Computed values

4H-SiC (P63mc), Cl on C's site next to Ti on Si's site by r²SCAN -> (+3/+2) triple donor level above the valence band 1.31 eV, (+2/+1) double donor level above the valence band 1.76 eV, (+1/0) donor level above the valence band 2.24 eV, (0/-1) acceptor level above the valence band 2.54 eV
2H-MoS₂, Va_Mo–N_S center by HSE (remark: the host may rearrange around N_S–v_Mo(-2); the host may rearrange around N_S–v_Mo(-3); N_S–v_Mo(-3) may not be converged; N_S–v_Mo can rearrange into a lower defect) -> (-2/-3) triple acceptor level above the valence band 1.31 eV, (-2/-3) triple acceptor level below the conduction band 0.13 eV
Ba2Zn4GaSi3 (P-4m2), neutral Si vacancy, site 1d at 0 0 0.5, Si-rich by r²SCAN -> defect formation energy 0.55 eV
monoclinic HfO2 (P21/c), S on O's site next to interstitial H by r²SCAN (remark: a level of S_O–H_i may be missing) -> metastable (+4/+3) transition level above the valence band -0.13 eV, metastable (+3/+2) triple donor level above the valence band 1.40 eV, metastable (+2/+1) double donor level above the valence band 0.69 eV, metastable (+1/0) donor level above the valence band 4.45 eV, metastable (0/-1) acceptor level above the valence band 2.06 eV
rhombohedral SmSI (R3̄m) by HSE (remark: 4f levels left out) -> calculated energy band gap of an isolated layer 3.54 eV
orthorhombic Ba₂InGaO₅(1 3 0) slab (Imma), outermost layer a half-occupied layer of Ga, subsurface O by r²SCAN -> work function 4.58 eV
wolframite InTaO₄ (P2/c), point defect Hᵢ by r²SCAN with HSE06 band edges -> (+1/0) donor level above the valence band 4.58 eV, (+1/0) donor level below the conduction band 0.72 eV
tetragonal Ta₂RuPtSn₂ (I4̄2d), point defect N_Sn by r²SCAN with HSE06 band edges -> (-2/-3) triple acceptor level above the valence band 1.05 eV, (-2/-3) triple acceptor level below the conduction band 0.39 eV
Al₁.₅Ti₀.₅O₃ (P1̄), statistically disordered mixed crystal by r²SCAN+U -> enthalpy of formation -3.29 eV/atom
w-AlN, point defect Va_Al by HSE -> ZPL of the conduction-band-to-defect transition (initial charge state -2) 2.80 eV, reorganization energy for electron capture by the q = -2 defect 0.75 eV, average phonon energy for electron capture in charge state -2 79 meV, lower bound on the electron–phonon coupling strength (Huang–Rhys S) for electron capture at defect charge -2 9.6, configuration-coordinate crossing-point barrier for electron capture by the -2 charge state 1.39 eV, luminescence peak if a centre of charge -2 captures an electron radiatively 2.04 eV
Sr₂V₀.₅Ti₀.₅O₄ (I4/mmm), statistically disordered mixed crystal by r²SCAN+U -> enthalpy of formation -3.19 eV/atom
SrGeO3 (P-1), F on O's site, site 2i at 0.04 0.41 0.4, in the growth that favours it most by r²SCAN with HSE06 band edges -> defect formation energy of the +1 charge state for EF at the valence band edge -2.25 eV, defect formation energy of the 0 charge state for EF at the valence band edge 1.78 eV, defect formation energy of the -1 charge state for EF at the valence band edge 5.21 eV
cubic Laves phase GdFe₂(1 1 1) slab, outermost layer a half-occupied layer of Fe, subsurface Gd by r²SCAN -> m_loc of the uppermost Fe sites 2.78 μB, m_loc of the uppermost Gd sites 7.51 μB
hexagonal Laves phase TaFe₂(101̄1) slab, outermost layer 2 Fe, subsurface Fe and, on the other side, outermost layer Ta, subsurface TaFe by r²SCAN -> mean E_surf 3.00 J/m², average tensile surface stress (τ11 + τ22)/2 1.9 N/m
monoclinic CoNbO₄(0 1 0) slab (C2/m), outermost layer CoNbO₄, subsurface CoNbO₄ by r²SCAN+U -> energy of filled surface states above the top of the valence band 0.62 eV, unoccupied surface-state position below the conduction band edge 0.18 eV, isotropic part of the surface stress tensor (positive for tension) 1.4 N/m
c-BAs, Si_As–Be_B center by HSE -> complex binding energy (> 0 is attractive) for p-type limit, EF = Ev 0.08 eV, complex binding energy (> 0 is attractive) for EF = Ev + Eg/2 -1.11 eV, complex binding energy (> 0 is attractive) for n-type limit, EF = Ec -1.20 eV, complex binding energy (> 0 is attractive) for neutral defects 0.08 eV